Computed values

ScLaSi (I4/mmm, no. 139)
functional: PET-OMAD-S (machine-learned potential)
G$_H$: 26.05 GPa
Hill Young's modulus E$_H$: 69.39 GPa
elastic tensor component C$_{11}$: 168.0 GPa
elastic tensor component C$_{12}$: -19.58 GPa
elastic tensor component C$_{13}$: 52.04 GPa
elastic tensor component C$_{33}$: 114.8 GPa

Al$_2$Sc$_2$InYN$_6$ (Cm, no. 8), +1.5% [001]/[010] shear strain
functional: LDA
calculated minimum vertical band gap: 1.431 eV

strontium arsenide (Sr$_3$As$_2$) (P-3m1, no. 164)
functional: WC
remark: doubtful: it relaxed to a cell whose proportions differ from the given one's by over 8%
electron effective mass: 0.15 m_0

BaCaMo$_2$O$_8$ (I$\bar{4}$, No. 82)
functional: GGA-PBEsol
remark: doubtful
electron effective mass: 2.23 m_0

WNb$_4$Ta (C2/m, no. 12)
functional: PBEsol+DMFT
largest long-lived d-shell local moment in the paramagnetic state: 0.118 Bohr magnetons
maximum instantaneous local moment of a d shell: 1.734 Bohr magnetons
ratio of the quasiparticle effective mass to the band mass: 1.077

MgGeTeO6 (P312)
functional: GGA-PBEsol
elastic tensor component C$_{33}$: 158.9 GPa
elastic tensor component C$_{44}$: 53.46 GPa
VRH Poisson's ratio: 0.267
longitudinal sound velocity v$_l$ (polycrystalline): 6.417 km/s
polycrystalline transverse sound velocity: 3.620 km/s
Debye temperature from elastic wave velocities: 540.5 K

CoNiZn2 (P4/mmm)
functional: SevenNet-0 (machine-learned potential)
remark: doubtful: it relaxed to a cell whose proportions differ from the given one's by over 8%
ΔH$_f$: -0.13 eV/atom

TlAlK$_2$Te$_4$ (I-42m, no. 121)
functional: r2SCAN+D3(BJ)
electron effective mass: 0.33 m_0

SnGe$_2$Sb$_2$Te$_6$ (R3m, no. 160)
functional: HSE
remark: doubtful: it includes the strain energy of another functional's geometry
ΔH$_f$: -0.10 eV/atom

Mo$_2$NbTa (C2/m, no. 12)
functional: GGA-PBEsol
density of electronic states g(E) within roughly 0.2 eV on either side of the Fermi level: 0.668 states/eV per atom
⟨v$_F$⟩: 6.754 10⁵ m/s
G$_H$: 83.95 GPa
Hill Young's modulus E$_H$: 225.3 GPa
isotropically averaged Drude plasma energy: 8.003 eV
orientationally averaged ρλ figure of merit: 6.619 10⁻¹⁶ Ω m²

zinc-blende ZnSe
functional: SOGGA
optical birefringence (extraordinary minus ordinary): 0.000

Al$_2$AgPd (P4/mmm, no. 123)
functional: GGA-PBEsol
elastic tensor component C$_{13}$: 126.0 GPa
elastic tensor component C$_{33}$: 141.4 GPa
elastic tensor component C$_{44}$: 74.18 GPa
isotropically averaged Drude plasma energy: 7.213 eV
unscreened plasma energy in the basal plane: 7.274 eV
free-carrier plasma energy in the c direction: 7.089 eV